| Formula | System | Method | Remark | Harmonic ν$_{max}$ of H [1/cm] | q$_{Bader}$(H) [e] |
|---|---|---|---|---|---|
| H at an interstitial site in a-InGaZnO$_{4}$ | H bound to a pair of Zn atoms at distances of 1.62 and 1.75 Å, q = -1, no O closer to H than the one at 2.34 Å | r2SCAN meta-GGA | a learned potential made the glass; this method's wavenumbers just missed their lab check | 1720 | -0.45 |
| H at an O vacancy site in amorphous In Ga oxide with In and Ga in the atomic ratio 1:1 | +1 charge state, H–Ga and H–In bond lengths 1.69 and 2.05 Å, shortest H···O distance 2.56 Å | r2SCAN meta-GGA | a learned potential made the glass; this method's wavenumbers just missed their lab check | 1393 | -0.47 |